DFT results

Al6 Cu1 Ni3 Ru2 (P4mm), neutral Ru-site vacancy (site 1 of 2), 48-atom host supercell by r²SCAN => mean outward shift of the defect site's first shell of neighbours -0.011 Å, largest shift of a host atom 0.042 Å
Hg1 S8 Zn7 (P3m1), neutral Zn-site vacancy (site 2 of 7), 48-atom host supercell by r²SCAN => mean outward shift of the defect site's first shell of neighbours -0.092 Å, largest shift of a host atom 0.300 Å
Co1 Cu1 Ni1 O4 (Imma), neutral Ni antisite on the Co site, 28-atom host supercell by r²SCAN => mean outward shift of the defect site's first shell of neighbours 0.018 Å, largest shift of a host atom 0.024 Å
CaZn11 (I41/amd), neutral Zn vacancy (site 3 of 3), 24-atom cell by r²SCAN => mean outward shift of the defect site's first shell of neighbours -0.051 Å, largest shift of a host atom 0.091 Å
Ag1 Ca2 Pd3 (R-3m), neutral Ag-site vacancy, 24-atom host supercell by r²SCAN => mean outward shift of the defect site's first shell of neighbours -0.042 Å, largest shift of a host atom 0.044 Å
Ca3 Pt4 Y1 (I4/mmm), neutral Ca antisite on the Y site, 32-atom host supercell by r²SCAN => mean outward shift of the defect site's first shell of neighbours 0.083 Å, largest shift of a host atom 0.084 Å
Bi1 Pt2 Sb1 (P-6m2), neutral Bi antisite on the Sb site, 32-atom host supercell by r²SCAN => mean outward shift of the defect site's first shell of neighbours 0.082 Å, largest shift of a host atom 0.086 Å
Se3 Ta2 Te1 (P-6m2), neutral Se-site vacancy (site 2 of 3), 36-atom host supercell by r²SCAN+D3(BJ) => mean outward shift of the defect site's first shell of neighbours 0.444 Å, largest shift of a host atom 1.580 Å
rock-salt LaSb (Fm-3m), neutral La vacancy, 32-atom cell by r²SCAN => mean outward shift of the defect site's first shell of neighbours 0.046 Å, largest shift of a host atom 0.046 Å
Cu8 Pd1 Sc3 (P3m1), neutral Pd antisite on the Sc site (next to 12 Cu and 4 Sc), 36-atom host supercell by r²SCAN => mean outward shift of the defect site's first shell of neighbours -0.037 Å, largest shift of a host atom 0.195 Å
Al1 N1 Zr2 (R-3m), neutral Al antisite on the Zr site, 52-atom host supercell by r²SCAN => mean outward shift of the defect site's first shell of neighbours -0.095 Å, largest shift of a host atom 0.128 Å
Sb1 Te1 Ti1 (C2/m), neutral Ti antisite on the Te site, 30-atom host supercell by r²SCAN => mean outward shift of the defect site's first shell of neighbours 0.061 Å, largest shift of a host atom 0.149 Å